First-principles data

r²SCAN gives Ga-site Au in the core of the 90° Ga-core Shockley partial in GaAs [F-43m, cubic] (Burgers vector 1/6⟨112⟩, line along ⟨110⟩, glide plane (111), core structure: glide set, with the double-period reconstruction, one defect per 16.0 Å of line) (remark: not checked against measurements) a transition level above the bulk valence band (+2/0, at the core) of 0.29 eV, a transition level above the bulk valence band (+1/0, in the bulk) of 0.02 eV, a transition level above the bulk valence band (0/-1, in the bulk) of 0.27 eV and a transition level above the bulk valence band (-1/-2, in the bulk) of 0.57 eV.
r²SCAN predicts that nitrogen interstitial at the 30-degree Si-core basal-plane Shockley partial in SiC [P6<sub>3</sub>mc, hexagonal] (4H polytype, Burgers vector 1/3⟨1-100⟩, line along ⟨11-20⟩, glide plane (0001), core structure: glide set, with its core atoms paired along the line, one defect per 12.3 Å of line) (remark: not checked against measurements) has a transition level above the bulk valence band (+1/-1, at the core) of 1.52 eV, a transition level above the bulk valence band (+3/+1, in the bulk) of 0.36 eV, a transition level above the bulk valence band (+1/0, in the bulk) of 0.58 eV and a transition level above the bulk valence band (0/-1, in the bulk) of 1.67 eV.
HSE06 on r²SCAN geometries predicts that Ti on Al's site at the threading screw (c-type) dislocation in AlN [P63mc] (Burgers vector [0001], line along [0001], lowest core structure found, one defect per 10.0 Å of line) (remark: not checked against measurements) has a transition level above the bulk valence band (0/-1, in the bulk) of 4.93 eV.
r²SCAN gives In-site As in the core of the 90° In-core Shockley partial in InP [F-43m, cubic] (Burgers vector 1/6⟨112⟩, line along ⟨110⟩, glide plane (111), core structure: glide set, with the double-period reconstruction, one defect per 16.7 Å of line) (remark: not checked against measurements) a transition level above the bulk valence band (+2/+1, in the bulk) of 0.32 eV and a transition level above the bulk valence band (+1/0, in the bulk) of 0.64 eV.
r²SCAN predicts that nickel interstitial at the Ga-core Lomer edge dislocation in GaP [F-43m, cubic] (Burgers vector 1/2⟨110⟩, line along ⟨110⟩, glide plane (001), core structure: 5/7 ring, one defect per 15.4 Å of line) (remark: not checked against measurements; the crystal between the cell's cores is strongly sheared) has a transition level above the bulk valence band (+1/0, in the bulk) of 0.22 eV.
HSE06 on r²SCAN geometries gives Ga-site Fe in the core of the 90° Ga-core Shockley partial in GaSb [F-43m, cubic] (Burgers vector 1/6⟨112⟩, line along ⟨110⟩, glide plane (111), core structure: glide set, with the double-period reconstruction, one defect per 17.3 Å of line) (remark: not checked against measurements; one charge is missing in this method; includes the potential of a charged line, which depends on the cell; an electronic state is unsure) a transition level above the bulk valence band (+1/0, at the core) of 0.16 eV and a transition level above the bulk valence band (0/-1, at the core) of 0.24 eV.
r²SCAN gives Cu_Zn substitutional defect at a 30° Shockley partial with S core in ZnS [F-43m, cubic] (Burgers vector 1/6⟨112⟩, line along ⟨110⟩, glide plane (111), core structure: glide set, unreconstructed, one defect per 15.2 Å of line) (remark: not checked against measurements; includes the potential of a charged line, which depends on the cell) a transition level above the bulk valence band (+1/0, at the core) of 1.08 eV and a transition level above the bulk valence band (0/-1, at the core) of 1.44 eV.
r²SCAN predicts that interstitial Ti at the perfect 60° dislocation in Si [Fd-3m, cubic] (Burgers vector 1/2⟨110⟩, line along ⟨110⟩, glide plane (111), core structure: glide set, with a 5/7 ring and its core atoms paired along the line, one defect per 15.4 Å of line) (remark: not checked against measurements) has a transition level above the bulk valence band (+1/0, in the bulk) of 0.69 eV.